gaseous Co(NH2NH)(EtCp)
functional: ωB97M-V//ωB97X-D3(BJ)
energy of the quartet relative to the doublet: 16.7 kJ/mol

gaseous Rh(NH2)F5
functional: ωB97M-V//ωB97X-D3(BJ)
remark: spin-contaminated
energy of the quartet relative to the doublet: 4.8 kJ/mol

gaseous Rh(CH3)3F3
functional: PW6B95-D3(BJ)//ωB97X-D3(BJ)
remark: a species has a lower, rearranged form
energy of the quartet relative to the doublet: 78.9 kJ/mol